MACE-MPA-0 (machine-learned potential) predicts that Au2In2Sb (P-3m1) (remark: without LO-TO splitting) has a top zone-centre optical mode of 122 cm⁻¹. hybrid DFT (HSE06) predicts that CsRbLi<sub>2</sub>HfSe<sub>4</sub> (P2, #3) (remark: without LO-TO splitting) has a top zone-centre optical mode of 387 cm⁻¹. DFT (r2SCAN) gives Li<sub>2</sub>BeSnS<sub>4</sub> (I-4, #82) (remark: without LO-TO splitting) a top zone-centre optical mode of 510 cm⁻¹. hybrid DFT (HSE06) gives MgCd4S5 (R3m) (-3.6% biaxial strain in the (11-20) plane) (remark: without LO-TO splitting) a top zone-centre optical mode of 388 cm⁻¹. LDA+SOC gives Ba3Mg2Cu2As4 (P-3m1) (remark: without LO-TO splitting) a top zone-centre optical mode of 285 cm⁻¹. DFT (r2SCAN) predicts that thortveitite-type Sc<sub>2</sub>Ge<sub>2</sub>O<sub>7</sub> (+1.5% isotropic strain within the (100) plane) (remark: without LO-TO splitting) has a top zone-centre optical mode of 1024 cm⁻¹. DFT (r2SCAN) gives MnCr2SnO6 (R3) (remark: without LO-TO splitting) a top zone-centre optical mode of 648 cm⁻¹. r2SCAN+D3(BJ) predicts that CaMgAsCl (R-3m) (remark: without LO-TO splitting) has a top zone-centre optical mode of 302 cm⁻¹.